Calculated properties

Formula & Space group & Functional & Width of the hyperbolic range of photon energy [eV] & Chroma C* & Lightness L* & Redness a* & Yellowness b* & Least plasma energy over polarisations [eV] \\
\hline
TaGeSi & P3212 & r²SCAN & 0.00 & 4 & 79 & -4 & 0.0 & 3.45 \\